Compound & Symmetry & Case & Functional & Result \\
\hline
CuIF6 & R-3, No. 148 & - & r²SCAN & unit-cell edge length a 5.788 Å; lattice constant c 14.25 Å; crystallographic density Dx 3.669 g/cm³; avg. NN distance rNN 2.047 Å \\
NiAg8In5 & Amm2 & at 20 GPa & r²SCAN & unit-cell edge length a 4.449 Å; unit-cell edge length b 2.940 Å; lattice constant c 34.21 Å; crystallographic density Dx 11.10 g/cm³; avg. NN distance rNN 2.739 Å; shortest Ni nearest-neighbour distance 2.706 Å \\
C2F6S & P21/m & - & rev-vdW-DF2 & unit-cell edge length a 5.661 Å; unit-cell edge length b 7.155 Å; lattice constant c 6.174 Å; crystallographic density Dx 2.328 g/cm³; avg. NN distance rNN 1.462 Å; β (conventional cell) 104.0 degrees \\
NbW3S7Se & P3m1, No. 156 & - & rev-vdW-DF2 & unit-cell edge length a 3.219 Å; lattice constant c 24.84 Å; crystallographic density Dx 7.061 g/cm³; avg. NN distance rNN 2.441 Å; shortest Nb nearest-neighbour distance 2.439 Å; longest Nb–neighbour distance in the first coordination sphere 2.579 Å \\
Ag3Cu3Sn2 intermetallic & R3m, No. 160 & pressure: 6 GPa & r²SCAN & unit-cell edge length a 4.460 Å; lattice constant c 21.90 Å; crystallographic density Dx 9.925 g/cm³; avg. NN distance rNN 2.680 Å; shortest Ag nearest-neighbour distance 2.632 Å; longest Ag–neighbour distance in the first coordination sphere 3.276 Å \\
InGa3PAs3 & P3m1, No. 156 & - & r²SCAN & unit-cell edge length a 4.031 Å; lattice constant c 13.36 Å; crystallographic density Dx 5.120 g/cm³; avg. NN distance rNN 2.465 Å \\
TaNbW2 & Pmmm & - & r²SCAN & unit-cell edge length a 3.229 Å; unit-cell edge length b 4.548 Å; lattice constant c 4.581 Å; crystallographic density Dx 15.84 g/cm³; avg. NN distance rNN 2.789 Å; shortest W nearest-neighbour distance 2.789 Å \\
V3PbC & Cmcm & at 8 GPa & r²SCAN & unit-cell edge length a 3.083 Å; unit-cell edge length b 11.22 Å; lattice constant c 7.854 Å; crystallographic density Dx 9.092 g/cm³; avg. NN distance rNN 2.152 Å; shortest C nearest-neighbour distance 1.984 Å \\